Calculated properties

RbNaCdF6 (space group P312) | r²SCAN | mass per unit volume 3.252 g cm⁻³ | ⟨dNN⟩ 2.161 Å | lattice constant a 5.799 Å